DFT results

We ran r2SCAN on Ga2IrO6 (P312) and found that its E_form is -1.36 eV/atom.
We ran r2SCAN on La5CuTi2O7S5 (Pmm2) and found that its E_form is -2.84 eV/atom.
We ran r²SCAN+rVV10 on Ta3Ir3Bi2 (P2_1/c) and found that its E_form is -0.42 eV/atom.
We ran r2SCAN on Mg4Cu3Zn11 (P-1) and found that its E_form is -0.15 eV/atom.
When MnAl2 (C2/c) is calculated with r2SCAN, the E_form is -0.22 eV/atom.
When TaFeAl2 (P-1) is calculated with r2SCAN, the E_form is -0.24 eV/atom.
When YVCo3 (Pmmn) is calculated with r2SCAN, the E_form is -0.10 eV/atom.
When GaTiN2 (R3m) is calculated with r2SCAN, the E_form is -1.20 eV/atom.